DFT results

r2SCAN with HSE06 band edges gives an YGa/ZnO(0001̄) Schottky junction (remark: this method failed its lab check) an n-type Schottky barrier of -0.75 eV and a p-type Schottky barrier of 3.25 eV.